Computed values

We ran r²SCAN+rVV10 on a (10-10)-oriented surface of hexagonal Ta7Ru6B8 in P6/m and found that its work function φ is 4.30 eV. When Gd2PdSb4 in P-4m2 is calculated with r²SCAN, the mean atomic volume is 26.4 Å3/atom. When Sr15Ni16CrO48 in P1 is calculated with r²SCAN+U, the bulk modulus is 91 GPa. We ran r²SCAN on a (001)-oriented surface of gamma-TiCu in P4/nmm and found that its r²SCAN ΔE_ads(Cl) is -1.822 eV. We ran PBEsol on a (012)-oriented surface of perovskite CaNbO3 and found that its specific surface energy is 1.46 J m-2. When BaTaO2N in P4/mmm is calculated with HSE06, the calculated direct band gap is 1.55 eV and the calculated E_g (with SOC) is 1.44 eV. As measured, BaTaO2N (Pm-3m) has an optical gap of 1.9 eV (powder, optical absorption edge). We ran r²SCAN on rhombohedral CdNi4O8 in R-3m and found that its calculated bandgap is 0.00 eV. We ran r²SCAN on the Br interstitial in cubic ordered Cd0.25Zn0.75Se in P-43m (remark: with the framework broken) and found that its binding energy of a single interstitial Br atom is -2.20 eV. When a Hg substitutional on Ga in wurtzite GaN in P6_3mc is calculated with r²SCAN, against HSE06's band edges, the acceptor ionisation energy (E_A − E_V) is 0.93 eV and the energy separation between the deepest defect level and the nearest band edge is 0.93 eV. We ran r²SCAN+rVV10 on orthorhombic V5As3 in Pnma and found that its Wulff shape elongation is 1.04, its flatness of the equilibrium crystal habit is 1.03, its percentage area of the main crystallographic form in the equilibrium habit is 27 %, its average surface energy of the equilibrium crystal shape is 1.667 J m-2, its formation energy of a 5 nm nanoparticle is -0.373 eV atom⁻¹ and its ECS sphericity is 0.95. We ran r²SCAN on the B interstitial in cubic Cu7Si in Fm-3m and found that its binding energy of a single interstitial B atom is -1.81 eV, its effective volume of one added boron atom is 10.8 Å³ and its change in total magnetic moment of the cell on adding one B atom is 0.00 Bohr magnetons. We ran the study of adsorption in HSE06+D4 (starting from r²SCAN+rVV10's structures) on a (100)-oriented surface of sulvanite Cu3NbTe4 in P-43m and found that its oxygen adsorption energy E_ads at the HSE06-D4 level is 1.43 eV, its sulfur adsorption energy E_ads at the HSE06-D4 level is 0.36 eV and its E_ads(O) − E_ads(S) (HSE06+D4) is 1.064 eV.